Calculated properties

TaIr₃Al₂ (P-3m1) / r2SCAN / volume per atom: 14.8 Å³ per atom
AgGa₅O₈ (F-43m) / r²SCAN+rVV10 / net spin moment: 0.00 μB per atom